{"formula": "CH2C(C)CH2 on Ru(10-11)", "xc": "rev-vdW-DF2", "net Bader charge of the adsorbate [e]": -0.77, "ΔΦ upon adsorption (1 adsorbate per 0.93 nm²) [eV]": -0.53, "highest adsorbate normal-mode frequency (harmonic approximation) [cm⁻¹]": 3088}
{"formula": "amorphous Ga-Zn-O with Ga:Zn = 1:5", "case": "O atom (bonded to 1 Ga and 3 Zn; 3.37 Å from the defect) at interstitial H (charge +1; as a hydroxyl; nearest metals Zn at 2.3 Å, Zn at 2.4 Å, Zn at 2.5 Å, Zn at 2.7 Å and Zn at 2.7 Å)", "xc": "r2SCAN", "remark": "such values missed their lab check; a learned potential made the glass; includes a lasting rearrangement of the glass", "electric quadrupole coupling constant C_Q of the O-17 nucleus [MHz]": -3.15, "EFG asymmetry parameter η": 0.68}
{"formula": "cleavage of iodine from surface-bound MoOI2, with MoOI and I both staying adsorbed, on Mo3Si(110) terminated by silicon", "xc": "r2SCAN+rVV10//rev-vdW-DF2", "remark": "this method puts whole depositions too far uphill", "ΔE of reaction with adsorbates at infinite separation [eV]": 0.28}
{"formula": "gaseous Mo(CO)5(PH3)⁺", "case": "doublet, cation of: pentacarbonyl(phosphine)molybdenum", "xc": "ωB97X-D3(BJ)", "stockholder (Hirshfeld) charge on Mo [e]": 0.27, "Hirshfeld q_min(CO ligand) [e]": 0.08, "Hirshfeld charge of the most positive CO ligand [e]": 0.10, "Hirshfeld charge of the phosphine ligand [e]": 0.32, "Hirshfeld spin population on the Mo atom": 0.69, "minimum Hirshfeld spin population of an individual coordinated CO": 0.04}
{"formula": "tetragonal perovskite barium titanate", "case": "Zn interstitial defect, under the most favourable growth conditions for the dopant, Δμ_Zn = 0 eV relative to the elemental phase", "xc": "r2SCAN with HSE06 band edges + a hydrogenic model with r2SCAN's band mass", "remark": "the perfect host is probably unstable at 0 K; a lower state may be missing; not checked against measurements", "defect formation energy ΔH_D,q (q = +1, E_F = E_V) [eV]": 1.44, "defect formation energy ΔH_D,q (q = 0, E_F = E_V) [eV]": 4.75}
{"formula": "amorphous In-Ga-Zn oxide (In:Ga:Zn = 1:3:6)", "case": "Zn atom (bonded to 3 O; to 4 O without the defect; 2.20 Å from the defect) at an O vacancy (charge 0; the missing O was bonded to 1 Ga and 2 Zn; nearest metals Zn at 1.6 Å, Ga at 1.6 Å, Zn at 2.2 Å, Zn at 2.6 Å and Ga at 3.3 Å)", "xc": "r2SCAN", "remark": "such values missed their lab check; a learned potential made the glass", "C_Q(⁶⁷Zn) [MHz]": 47.9, "EFG asymmetry parameter η": 0.71}
{"formula": "a-InGaZnO (In:Ga:Zn = 5:1:6)", "case": "O atom (bonded to 3 In and 1 Zn; 2.61 Å from the defect) at an O vacancy (charge +2; the missing O was bonded to 2 In and 2 Zn; nearest metals Zn at 2.0 Å, Zn at 2.4 Å, In at 2.4 Å, In at 2.7 Å and Zn at 3.0 Å)", "xc": "r2SCAN", "remark": "such values missed their lab check; a learned potential made the glass", "electric quadrupole coupling constant C_Q of the O-17 nucleus [MHz]": 1.75, "EFG asymmetry parameter η": 0.80}
{"formula": "reaction Rh(MeCp)* + O* → Rh(cyclo[C(CH2)CHCHCHCH])* + OH* on Rh(111)", "xc": "harmonic transition-state theory on optB88-vdW//rev-vdW-DF2", "remark": "the same calculation in rev-vdW-DF2 missed its lab check on barriers; the barrier may be too low, as DFT didn't follow the whole path", "lg(k_f/s⁻¹) at 200 °C, site-normalised, unit coverages": 1.9, "lg(k_f/s⁻¹) at 300 °C, site-normalised, unit coverages": 3.7, "lg(k_f/s⁻¹) at 400 °C, site-normalised, unit coverages": 5.0, "log10 of the reverse reaction rate per site in s⁻¹ at unit coverages and 300 °C": 5.9}
{"formula": "ZnEt2 adsorbed on bare Ti(0001)", "case": "coverage 0.84 per nm², intact", "xc": "r2SCAN+rVV10", "remark": "the slab's magnetism is unchecked; the slab's magnetism is probably much exaggerated; at best metastable, as a reacted form is lower in r2SCAN+rVV10", "length of the shortest adsorbate-to-surface Zn-Ti bond [angstrom]": 2.70, "length of the shortest adsorbate-to-surface C-Ti bond [angstrom]": 2.05, "length of the shortest adsorbate-to-surface H-Ti bond [angstrom]": 1.99, "largest Zn-C bond length change upon adsorption [angstrom]": 0.291, "largest C-H bond length change upon adsorption [angstrom]": 0.053, "largest change in C-C bond length on adsorption [angstrom]": -0.024}
{"formula": "pristine W(110)", "case": "reaction HfCp(NMe2)3 → Hf(C5H5)(NMe2)2* + NMe2* (HfCp(NMe2)3 = (cyclopentadienyl)tris(dimethylamido)hafnium) at a full inhibitor layer of butylamine (bound by BuNH2 → C4H10N* + ½ H2; 6.1 per nm²), less one molecule per cell,, lateral cell area 1.48 nm², under 10 Pa of gas", "xc": "transition-state theory on rev-vdW-DF2//r2SCAN+rVV10", "remark": "not checked against measurements; from a constrained structure, not a true saddle; the final products' energy is unknown; with estimated vibrations", "base-10 logarithm of the per-site net rate in s⁻¹ at 150 °C, assuming no competing reactions": -91.8, "base-10 logarithm of the per-site net rate in s⁻¹ at 250 °C, assuming no competing reactions": -75.6, "base-10 logarithm of the per-site net rate in s⁻¹ at 350 °C, assuming no competing reactions": -64.6}
{"formula": "tetragonal PbTiO3(001) thin film (space group P4mm) with platinum (001) top and bottom electrodes shorted together", "case": "25 cation planes thick, ending in TiO2, fcc Pt strained to fit the film, abrupt single-domain model, planes counted from the interface that the polarization points away from", "xc": "r2SCAN+rVV10", "remark": "not checked against measurements", "LDOS at E_F (cation plane 19) [per eV per cation]": 4.2e-05, "LDOS at E_F (cation plane 20) [per eV per cation]": 1.3e-05, "LDOS at E_F (cation plane 21) [per eV per cation]": 0.00084, "LDOS at E_F (cation plane 22) [per eV per cation]": 0.00073, "LDOS at E_F (cation plane 23) [per eV per cation]": 0.024, "LDOS at E_F (cation plane 24) [per eV per cation]": 0.044}
{"formula": "magnesium oxide (MgO)", "sg": "Fm-3m", "case": "Mg recoil, PKA bonded to 6 O, 184-atom supercell, T = 0 K, recoil about 3° off [100] and 3° from the direction to a bonded neighbor, impact parameter 0.1 Å with the O atom 2.1 Å ahead, single trajectory at a PKA energy of 117 eV", "xc": "PBEsol on r2SCAN geometries", "remark": "not checked against measurements", "stored defect energy after relaxation [eV]": 9.73}
{"formula": "gaseous SiH2(OEt)", "case": "name: ethoxodihydridosilicon", "xc": "ωB97M-V//ωB97X-D3(BJ)", "remark": "not checked against measurements", "vertical ionization potential [eV]": 7.85, "adiabatic ionization energy (AIE) [eV]": 6.77, "VEA [eV]": 0.61, "adiabatic electron affinity EA_ad [eV]": 1.39, "vertical detachment energy of the anion [eV]": 2.06}
{"formula": "post-reactive complex for AlH(CH3)2 + SiH2I2 → Al(CH3)2I + SiH3I (ligand exchange, gas phase)", "case": "in the singlet electronic state", "xc": "PBE0-D3(BJ)//ωB97X-D3(BJ)", "remark": "not checked against measurements", "enthalpy relative to the separated reactants at 298 K [kJ mol⁻¹]": -120.4}
{"formula": "LuPt2B", "sg": "P6_222", "case": "at the r2SCAN equilibrium geometry", "xc": "LAK + Boltzmann transport with a constant mean free path", "remark": "not checked against measurements", "Δρ_⊥/ρ_0 (orbital, averaged over three axes, Bλ = 100 T·nm) [%]": 2.7, "Δρ_⊥/ρ_0 (orbital, averaged over three axes, Bλ = 1000 T·nm) [%]": 100, "longitudinal orbital magnetoresistance Δρ/ρ at Bℓ = 100 T nm, averaged over three axes [%]": 0.91, "longitudinal orbital magnetoresistance Δρ/ρ at Bℓ = 1000 T nm, averaged over three axes [%]": 17}
{"formula": "fcc copper(111) / fcc rhodium(111)", "case": "stacking from bottom to top, 16:13 coincidence cell, strain ≤ 2.2%, close-packed rows rotated by 14° from one crystal to the next", "xc": "RPBE", "remark": "the same calculation in r2SCAN missed its lab check; an idealized interface", "work of adhesion between the lower Cu and the upper Rh [J m⁻²]": 2.56}
{"formula": "protonolysis reaction SiHCl3(g) + CH3OH(g) → SiCl3OCH3(g) + H2(g)", "xc": "ωB97X-D3(BJ)", "entropy change of the reaction at 298 K and 1 bar [J/(mol K)]": -38.5, "vibrational zero-point term in Δ_rH [kJ mol⁻¹]": -18.2}
{"formula": "β-gallium oxide", "case": "C–vacancy complex (C(O)–Va(O)), charge +1, spin 1/2, on the O site with 3 Ga at a mean 1.91 Å and the O site with 4 Ga at a mean 2.01 Å, about Cs symmetry, nucleus: Ga with 4 O at 1.79 to 2.04 Å, part of the defect, 4.96 Å from the atom with the most spin", "xc": "HSE06", "remark": "this charge is never the stable one", "⁶⁹Ga quadrupole coupling constant [MHz]": 61.8, "EFG asymmetry parameter η": 0.03, "∫(ρ↑ − ρ↓) dV over the atom's Voronoi cell [electrons]": 0.000}
{"formula": "gaseous RhHCl2", "case": "name: dichlorohydridorhodium", "xc": "ωB97X-D3(BJ)", "remark": "a ground state's spin is unsure", "stockholder (Hirshfeld) charge on Rh [e]": 0.44, "stockholder (Hirshfeld) charge on H [e]": 0.01, "Hirshfeld charge per Cl atom [e]": -0.23, "Hirshfeld spin population on the Rh atom": 1.56, "Hirshfeld spin population on the H atom": -0.02, "unpaired spin population on each chlorine from Hirshfeld analysis": 0.22}
{"formula": "α-cristobalite SiO2(101) with 4.9 Si-CH3 per nm²", "case": "surface C atom (bonded to 3 H, and to C of the adsorbate; 1.0 Å above the adsorbate-free surface's top heavy atom) beside reacted hexafluorobutadiene (turned into C5H3F6 (with CH3 from the slab, on Si)), coverage 0.61 per nm²", "xc": "r2SCAN on r2SCAN+rVV10 geometries", "remark": "other products may be lower", "ground-state Bader charge of C [e]": -0.05, "Bader atomic charge q(C) in the core-hole final state, hole charge counted [e]": -1.12}
{"formula": "HfZrO4", "sg": "Pc", "case": "Sr on Hf's site, polar orthorhombic phase, Hf and Zr in alternate (001) planes, charge -2, atom: Zr with 7 O at 1.99 to 2.36 Å, 3.7 Å from the defect", "xc": "HSE06 ΔSCF on r2SCAN geometries", "remark": "such values missed their lab check, which had only other elements", "Zr 3d core-level shift relative to the perfect crystal [eV]": -0.51}
{"formula": "gas-phase reaction Rh(iPr-amd)(cod) → Rh(cod) + iPr-amd", "case": "cod: 1,5-cyclooctadiene, iPr-amd: N,N'-diisopropylacetamidinato", "xc": "PBE0-D3(BJ)", "remark": "not checked against measurements", "bond dissociation enthalpy at 298 K [kJ mol⁻¹]": 366.6, "entropy change of the reaction at 298 K and 1 bar [J/(mol K)]": 223}
{"formula": "reaction Ti(C2H5)CpCl2* → TiCpCl2* + C2H5* on Al-terminated Al3Ti(110)", "xc": "optB88-vdW//rev-vdW-DF2", "remark": "this method puts whole depositions too far uphill; a bond is so stretched that an adsorbate may be little more than its pieces", "ΔE of reaction with adsorbates at infinite separation [eV]": -0.66}
{"formula": "a-InGaZnO (In:Ga:Zn = 10:1:1)", "case": "H atom (neighbours In at 1.85 Å (which has 5 O), In at 2.28 Å (4 O); nearest O at 2.57 and 2.78 Å) at interstitial H (charge -1; as H on metal; nearest metals In at 1.9 Å, In at 2.3 Å, In at 2.9 Å, Ga at 3.1 Å and Ga at 3.4 Å)", "xc": "LAK on r2SCAN geometries", "remark": "such values missed their lab check, which had only other elements; a learned potential made the glass; usually not the lowest form at this charge", "²H quadrupole coupling constant C_Q [MHz]": 0.037, "EFG asymmetry parameter η": 0.47}
{"formula": "bilayer of α-In2Se3-type In2S3 (fourfold side down) on α-In2Se3-type In2S3 (fourfold side up) sliding from AcBbA BaAcB to AcBbA CbBaC stacking", "case": "registry given bottom first, anions in caps", "xc": "LDA", "remark": "not checked against measurements; a layer's own planes slip at some shifts, so it may keep its form only by symmetry; the LDA lacks long-range dispersion", "interlayer binding energy (in AcBbA CbBaC stacking) [meV/Å²]": 9.36}
{"formula": "glassy InGaZnO4", "case": "Zn atom (neighbours O at 1.91, 1.99, 2.04 and 2.13 Å; nearest metal Ga at 2.91 Å; 2.12 Å from the defect) at an O vacancy (charge +2; the missing O was bonded to 2 In and 2 Zn; nearest metals Zn at 2.1 Å, In at 2.3 Å, In at 2.4 Å, Zn at 2.6 Å and Ga at 3.2 Å)", "xc": "HSE06 ΔSCF on r2SCAN geometries", "remark": "not checked against measurements; a learned potential made the glass; without the cell's charged background, about 0.2 eV higher per unit of positive charge", "Zn 2p chemical shift in binding energy, referenced to the average of all Zn sites in the defect-free film [eV]": 0.64}
{"formula": "TiTaN2", "sg": "I4_1/amd", "case": "Ru interstitial migration, alloy with an ordered atomic arrangement", "xc": "HSE06 on r2SCAN geometries", "remark": "not checked against measurements; a hybrid on so coarse a k-mesh is unreliable in a metal", "E_m along [010] [eV]": 1.10}
{"formula": "atomic O adsorbed on Al-terminated Al3Ta(110)", "xc": "rev-vdW-DF2", "net Bader charge of the adsorbate [e]": -1.63, "ΔΦ upon adsorption (1 adsorbate per 1.4 nm²) [eV]": 0.02, "highest adsorbate normal-mode frequency (harmonic approximation) [cm⁻¹]": 598}
{"formula": "interstitial H near the interface of SiO2 on Si0.75Ge0.25(001) strained to Si", "case": "0.4 Å into the amorphous SiO2 from interface 1, bonded to 1 Si at charge +1, bonded to 1 Si at charge -1", "xc": "HISS", "remark": "one site in one model; includes a wider rearrangement of the stack; the same calculation in HSE06 missed its lab check", "+1/-1 trap level above the Si0.75Ge0.25 valence band edge [eV]": 1.02}
{"formula": "gaseous Mg(NHMe)2", "case": "name: bis(methylamido)magnesium", "xc": "ωB97X-D3(BJ)", "Mg–N distance (center to ligand) [angstrom]": 1.893, "θ(N–Mg–N) [°]": 179}
{"formula": "pristine Cu(111)", "case": "trichloro(cyclopentadienyl)hafnium adsorbed, lateral cell area 0.88 nm², under 10 Pa of gas", "xc": "transition-state theory on rev-vdW-DF2//r2SCAN+rVV10", "remark": "this method missed its lab check on desorption", "log10 of the equilibrium fractional coverage by the intact molecule at 250 °C, ignoring reactions": -8.2}
{"formula": "the aqueous equilibrium [Ce(C2H3O2)(H2O)7]²⁺ + C2H3O2⁻ ⇌ [Ce(C2H3O2)2(H2O)6]⁺ + H2O", "case": "ligand, in any protonation state: acetate", "xc": "LC-ωPBE-D3(BJ)/SMD//B3LYP-D4 with no outer waters", "remark": "the same calculation in ωB97M-V/SMD missed its lab check; the method's mean absolute error on like measurements is 8.8 log units", "log stability constant (log₁₀ K) at 25 °C": 5.8}